| Formula | Symmetry | Functional | Remark | Result | experimental value |
|---|---|---|---|---|---|
| monoclinic K2PrErSe4 | P2/m, monoclinic | r2SCAN+rVV10 shifted to the HSE06 gap | 4f levels left out | computed onset above band gap 0.57 eV; onset of direct absorption at 10 per μm 3.42 eV; direct absorption at 589 nm 0.00 per μm; efficiency of an ideal solar cell 0.5 μm thick by direct absorption 3.6 % | - |
| Hf2TiGa | P4/mmm | DFT (r2SCAN) | - | magnetic moment 0.0 μB/atom | - |
| C19H12INO | P21 | hybrid DFT (HSE06) | - | computed band gap 3.4 eV | - |
| cubic Ga3Ge | Fm-3m, cubic | DFT (r2SCAN) | elastically unstable | density 6.38 g/cm³ | - |
| monoclinic CaLa7Mn8O24 | Pm, monoclinic | r2SCAN+U | - | mean Bader basin volume (Ca) 12.1 Å³; mean Bader basin volume (La) 17.3 Å³; mean Bader basin volume (Mn) 7.3 Å³; mean Bader basin volume (O) 11.9 Å³ | - |
| monoclinic PdAu3Al2 | C2/m, monoclinic | DFT (r2SCAN) | - | nearest neighbours (Pd–Al) 2.56 Å; nearest neighbours (Au–Al) 2.60 Å | - |
| orthorhombic VIrP | Pnma, orthorhombic | DFT (r2SCAN) | - | electron mass (along a) 1.3 m_e; electron mass (along b) 1.4 m_e; electron mass (along c) 1.5 m_e | - |
| rhombohedral Mn21Si2C6 | R3, rhombohedral | DFT (r2SCAN) | - | nearest neighbours (Mn–C) 2.03 Å; nearest neighbours (Mn–Mn) 2.38 Å; nearest neighbours (Mn–Si) 2.38 Å | - |
| SrMgGaSn2 | I-4m2 | DFT (r2SCAN) | - | wavelength (dip in reflectance) 450 nm; reflectance (dip in reflectance) 54 % | - |
| tetragonal MnRh4Al5 | P4/mmm, tetragonal | DFT (r2SCAN) | - | absorption of a small sphere in water (400 to 700 nm) 18 μm²/μm³; absorption of a small sphere in water (700 to 1350 nm) 6.1 μm²/μm³ | - |
| Rb4NaCe3S8 | R-3m | r2SCAN+rVV10 | - | site moments (Ce) 0.40 μB | - |
| HfPtCu | I4mm | DFT (r2SCAN) | - | elastic constant (C11) 229 GPa; elastic constant (C12) 164 GPa; elastic constant (C13) 128 GPa; elastic constant (C33) 344 GPa; elastic constant (C44) 65.9 GPa; elastic constant (C66) 122 GPa | - |
| Pd2CuAg | P4/mmm | DFT (r2SCAN) | - | permittivity at 633 nm (ε1) -8.5; permittivity at 633 nm (ε2) 15 | - |
| monoclinic Fr3CeF7 | Cm, monoclinic | r2SCAN+U | - | formation energy -3.5 eV/atom | - |
| orthorhombic BaPdBiSb | Cmcm, orthorhombic | r2SCAN+rVV10 | - | plasma frequency 3.48 eV; rms Fermi velocity 6.79 ×10⁵ m/s; resistivity times mean free path 29.3 ×10⁻¹⁶ Ω m²; lowest plasma frequency 2.19 eV; highest plasma frequency 4.51 eV; resistivity times mean free path along best axis 18.8 ×10⁻¹⁶ Ω m² | - |
| orthorhombic YAu3 | Pmmn, orthorhombic | DFT (r2SCAN) | - | mean Bader charge (Y) 1.85 e; mean Bader charge (Au) -0.62 e | - |
| monoclinic CaBeOsO5 | C2/c, monoclinic | DFT (r2SCAN) | - | resistivity times mean free path along worst axis 253 ×10⁻¹⁶ Ω m² | - |
| FrTe2O6 | R-3m | r2SCAN shifted to the HSE06 gap | - | refractive index at 589 nm (across c) 3.11; refractive index at 589 nm (along c) 3.10 | - |
| Hf5Mn4Zn | P4/mmm | DFT (r2SCAN) | - | field gradient Vzz (Zn) -0.47 ×10²¹ V/m²; field gradient's asymmetry (Zn) 0.00; quadrupole coupling size (Zn) 1.37 MHz; highest NQR line (Zn) 0.412 MHz | - |
| orthorhombic Rb3Tl3As2 | Cmcm, orthorhombic | r2SCAN+rVV10 | - | states at the Fermi level per eV per atom of its element (Tl 6s) 0.063; states at the Fermi level per eV per atom of its element (Tl 6p) 0.22; states at the Fermi level per eV per atom of its element (As 4s) 0.006; states at the Fermi level per eV per atom of its element (As 4p) 0.48 | - |
| BaSO4 | P21/c | DFT (r2SCAN) | - | bulk modulus 58 GPa | BaSO4 (barite, Pnma): bulk modulus = 53 GPa |
| orthorhombic MoAlB4 | Immm, orthorhombic | DFT (r2SCAN) | - | wavelength (dip in reflectance) 460 nm; reflectance (dip in reflectance) 37 % | - |
| tetragonal Cs3SnBr7 | P4/mbm, tetragonal | r2SCAN+rVV10 | - | nearest neighbours (Sn–Br) 2.59 Å; nearest neighbours (Cs–Br) 3.58 Å | - |
| orthorhombic CaPtInSn | Amm2, orthorhombic | DFT (r2SCAN) | metallic, and in good metals electrons carry most of the heat | bulk over shear modulus 1.98; longitudinal sound speed 3.86 km/s; transverse sound speed 2.12 km/s; mean sound speed 2.37 km/s; Debye temperature 249 K; minimum lattice thermal conductivity 0.56 W/(m K) | - |
| tetragonal TaNiIrZn | I-4m2, tetragonal | DFT (r2SCAN) | - | mean Bader charge (Ta) 1.46 e; mean Bader charge (Ni) -0.27 e; mean Bader charge (Ir) -1.39 e; mean Bader charge (Zn) 0.20 e | - |
| tetragonal VIrAl2 | P4/mmm, tetragonal | DFT (r2SCAN) | - | states at the Fermi level 0.62 per eV per atom | - |
| monoclinic KIn(SO4)2 | C2/m, monoclinic | DFT (r2SCAN) | - | electron mass (along b) 0.48 m_e; electron mass (at 4° from a) 0.91 m_e; electron mass (at 4° from the normal to the ab plane) 1.4 m_e | - |
| tetragonal Rb5Au2I | I4/mcm, tetragonal | DFT (r2SCAN) | - | mean Bader basin volume (Rb) 36.7 Å³; mean Bader basin volume (Au) 51.0 Å³; mean Bader basin volume (I) 69.3 Å³ | - |
| orthorhombic KOsCl2F6 | Pmmn, orthorhombic | r2SCAN+rVV10 | - | mean spins with what they induce (Os) 3 μB | - |
| Ca6RhGa2 | P-62m | DFT (r2SCAN) | - | field gradient Vzz (Rh) 4.18 ×10²¹ V/m²; field gradient's asymmetry (Rh) 0.00; field gradient Vzz (Ga) 9.15 ×10²¹ V/m²; field gradient's asymmetry (Ga) 0.00; quadrupole coupling size (Ga) 37.8 MHz; highest NQR line (Ga) 18.9 MHz | - |
| orthorhombic Ti2NbIr5 | Pbam, orthorhombic | DFT (r2SCAN) | - | states at the Fermi level per eV per atom of its element (Ti 3d) 0.46; states at the Fermi level per eV per atom of its element (Nb 4d) 0.75; states at the Fermi level per eV per atom of its element (Ir 5d) 0.36 | - |
| monoclinic Na2Tl3InBr6 | C2/m, monoclinic | hybrid DFT (HSE06) | - | computed least direct gap 2.51 eV; computed band gap with spin-orbit coupling 2.28 eV; computed least direct gap with spin-orbit coupling 2.38 eV | - |